DFT results

crystal; space group; case; theory; result; observed
Cu2MnSnSe2S2; Fmm2; 1 + 1 superlattice; PET-OMat-S (machine-learned potential); "Hill shear modulus 21.52 GPa; E_VRH 57.64 GPa; maximum zone-centre vibrational frequency of the computational cell 289.9 cm-1; polycrystalline Poisson's ratio ν (Hill average) 0.339; longitudinal wave velocity of the polycrystalline aggregate 4.263 km s⁻¹; speed of sound (shear waves, polycrystal) 2.102 km s⁻¹"; -
B2 KCl; -; -; PET-OMAD-S (machine-learned potential); "Hill shear modulus 11.32 GPa; E_VRH 28.86 GPa; C11 50.46 GPa; C12 6.71 GPa; C44 7.05 GPa; polycrystalline Poisson's ratio ν (Hill average) 0.274"; "KCl (Fm-3m): Young's modulus 23 GPa (polycrystal, 298 K); KCl (rock salt, Fm-3m): Poisson's ratio 0.273 (single crystal, 298 K, Hill average of single-crystal elastic constants, ultrasonic pulse); KCl (sylvite, Fm-3m): shear modulus 9.4 GPa (298 K, isotropic average)"
Li2MgAg; Pmmm; superlattice, 3/3 stacking; SevenNet-0 (machine-learned potential); "Hill shear modulus 10.03 GPa; E_VRH 27.04 GPa; polycrystalline Poisson's ratio ν (Hill average) 0.348; longitudinal wave velocity of the polycrystalline aggregate 3.592 km s⁻¹; speed of sound (shear waves, polycrystal) 1.733 km s⁻¹; Debye temperature from elastic constants 220.6 K"; -
HfWN2; P-6m2; -; PET-MAD-S 1.6 (machine-learned potential); "Hill shear modulus 171.5 GPa; E_VRH 428.6 GPa; C11 520.2 GPa; C12 226.2 GPa; C13 131.6 GPa; C33 551.9 GPa"; -
VCrS4; P2221; 2 + 2 superlattice; MACE-MPA-0 (machine-learned potential); "Hill shear modulus 9.31 GPa; E_VRH 23.86 GPa"; -
Li2Ag3Au3; P-3m1; superlattice, 2/2 stacking; PET-MAD-S 1.6 (machine-learned potential); "Hill shear modulus 22.25 GPa; E_VRH 61.34 GPa; polycrystalline Poisson's ratio ν (Hill average) 0.379; longitudinal wave velocity of the polycrystalline aggregate 3.128 km s⁻¹; speed of sound (shear waves, polycrystal) 1.382 km s⁻¹; Debye temperature from elastic constants 182.3 K"; -
Cd2Hg2S3Se; Pmm2; superlattice, 2/2 stacking; Stillinger-Weber (force field); "Hill shear modulus 29.98 GPa; E_VRH 77.34 GPa"; -
Li4Cu2GeSb; P-4m2; superlattice, 1/1 stacking; MACE-MPA-0 (machine-learned potential); "Hill shear modulus 38.81 GPa; E_VRH 95.01 GPa; polycrystalline Poisson's ratio ν (Hill average) 0.224; longitudinal wave velocity of the polycrystalline aggregate 4.686 km s⁻¹; speed of sound (shear waves, polycrystal) 2.795 km s⁻¹; Debye temperature from elastic constants 376.9 K"; -
CuAu-ordered Ga2SbAs; P-4m2; 1 + 1 superlattice; PET-OMAD-S (machine-learned potential); "Hill shear modulus 32.72 GPa; E_VRH 81.60 GPa; polycrystalline Poisson's ratio ν (Hill average) 0.247; empirically predicted hardness H_V 4.941 GPa; longitudinal wave velocity of the polycrystalline aggregate 4.221 km s⁻¹; speed of sound (shear waves, polycrystal) 2.447 km s⁻¹"; -
Cu2PdSn; Pmn21; -; PET-OMat-S (machine-learned potential); "Hill shear modulus 37.74 GPa; E_VRH 102.7 GPa; maximum zone-centre vibrational frequency of the computational cell 201.7 cm-1; polycrystalline Poisson's ratio ν (Hill average) 0.360; longitudinal wave velocity of the polycrystalline aggregate 4.225 km s⁻¹; speed of sound (shear waves, polycrystal) 1.974 km s⁻¹"; -
FeCoPtNi; P4/mmm; -; PET-OMat-S (machine-learned potential); "Hill shear modulus 91.58 GPa; E_VRH 236.4 GPa; C11 280.2 GPa; C12 132.9 GPa; C13 159.7 GPa; C33 232.9 GPa"; -
Ba3SrBiSb; Imm2; 1 + 1 superlattice; MACE-MPA-0 (machine-learned potential); "Hill shear modulus 12.69 GPa; E_VRH 31.89 GPa; maximum zone-centre vibrational frequency of the computational cell 107.2 cm-1"; -
HfSSe; P3m1; -; rev-vdW-DF2; "Hill shear modulus 27.74 GPa; E_VRH 67.83 GPa; C11 140.1 GPa; C12 27.58 GPa; C13 11.33 GPa; C33 44.73 GPa"; -
InBAl2Sb2AsP; Pm; superlattice, 2/2 stacking; MACE-MPA-0 (machine-learned potential); "Hill shear modulus 24.13 GPa; E_VRH 64.36 GPa"; -
Al2AsP; R3m; superlattice, 1/1 stacking; GFN1-xTB (tight binding); "Hill shear modulus 33.57 GPa; E_VRH 86.61 GPa; polycrystalline Poisson's ratio ν (Hill average) 0.290; empirically predicted hardness H_V 5.069 GPa; longitudinal wave velocity of the polycrystalline aggregate 6.056 km s⁻¹; speed of sound (shear waves, polycrystal) 3.294 km s⁻¹"; -
ZnCdHg4S2Te4; P3m1; superlattice, 1/1 stacking; PET-MAD-S 1.6 (machine-learned potential); "Hill shear modulus 12.20 GPa; E_VRH 33.50 GPa; C11 58.69 GPa; C12 36.20 GPa; C13 32.27 GPa; C33 80.41 GPa"; -